DFT results

* palladium nickel germanide PdNiGe in P6_3/mmc, hexagonal: PBEsol volumetric mass density 9.926 g/cm3, average nearest-neighbor distance 2.485 angstrom, cell length a 4.187 angstrom, lattice constant c 5.239 angstrom, mean distance d_avg of the 11 nearest atoms from the Pd site 2.635 angstrom; vs lab value: PdNiGe (PbFCl type, P4/nmm): density 9.74 g/cm³ (X-ray density, X-ray diffraction)